We ran MS0 on vanadium at the magnesium position in calcium titanate-type MgAl₂O₄ (1/10 substitution) and found that its total magnetization of the cell is 3 μ_B and its largest single-site spin moment (m_max) is 2.660 μ_B. We ran PBEsol on the (101̄0) face of HfNiAl [P6̄2m, no. 189] (11.8 Å thick film) and found that its E_surf is 2.4 J/m². When a neutral H interstitial in TaCrGaC [P-6m2] (32-atom cell, from the pure elements) is calculated with PBEsol, the defect formation enthalpy ΔHf is 0.4 eV. We ran HSE06 on the (110) face of MnPtCuAl [F4̄3m, no. 216] (4.2 Å thick film) (remark: doubtful: it includes the strain energy of another functional's geometry) and found that its E_surf is 1.3 J/m². When Ti3CuAl2 [P2/m] is calculated with MACE-MPA-0 (machine-learned potential), the ΔEf is -0.3 eV/atom. We ran HSE06 on a (001) film of Mg₂YNi (thickness t ≈ 12 Å (ordered-cell indices), In substitution at the outermost Mg sites) and found that its calculated band gap is 0.0 eV. We ran r2SCAN on neutral antisite antimony on the indium sublattice (SbIn) (site 6 of 6) in In₆GaP₆Sb [Cm, no. 8] (42-atom simulation cell) and found that its mean outward relaxation of the nearest neighbours around the defect is 0.144 angstrom and its largest host-atom relaxation distance is 0.178 angstrom. We ran MACE-MPA-0 (machine-learned potential) on tin at the indium position (SnIn) in In₂Al₃P₅ [C2, no. 5] (1/6 substitution) and found that its ΔE_sub is 0.6 eV. We ran PBEsol on Zr3ON [R3c] and found that its cell volume per atom is 14 Å³/atom. When zirconium at the titanium position (ZrTi) (site 2 of 3) in Ti₅Al₂N₃ [R3̄m, no. 166] (1/20 substitution) is calculated with r2SCAN, the density of states N(E) averaged over approximately EF ± 0.4 eV is 0.437 states/eV per atom. When a neutral platinum-site vacancy (VPt) (next to 4 Pt and 8 Ti) in Ti₅Pt₃ [Cmmm, no. 65] (32-site supercell, μ_Pt at the Pt-rich limit) is calculated with PET-OMat-S (machine-learned potential), the defect formation enthalpy ΔHf is 3.0 eV. We ran r2SCAN on a neutral Se-on-Tl antisite (8-fold site) in Tl2SiSe3 [P-1] (36-atom cell) (remark: doubtful) and found that its total magnetization of the cell is 1 μ_B and its largest single-site spin moment (m_max) is 0.277 μ_B. When a neutral iridium-site vacancy (v_Ir) (next to 10 Ir and 2 V) in VIr₇ [Fm3̄m, no. 225] (32-site supercell, μ_Ir at the Ir-rich limit) is calculated with OFR2 (remark: doubtful: it includes the strain energy of another functional's geometry), the defect formation enthalpy ΔHf is 2.5 eV. When NaBa₃Ta₂O₉ [P3̄m1, no. 164] is calculated with PBEsol+SOC, the density of states N(E) averaged over approximately EF ± 0.4 eV is 0.654 states/eV per atom. We ran HSE06 on CsMnBiCl₆ [P312, no. 149] and found that its unit-cell parameter a is 6.928 angstrom, its lattice parameter c is 7.740 angstrom, its calculated density is 3.146 g/cc, its nearest-neighbor distance averaged over all atoms is 2.687 angstrom and its separation of the closest pair of atoms is 2.562 angstrom. When rhenium at the molybdenum position (ReMo) in ZrWMo₂S₈ [P6̄m2, no. 187] (1/6 substitution) is calculated with vdW-DF-cx, the density of states N(E) averaged over approximately EF ± 0.4 eV is 0.269 states/eV per atom.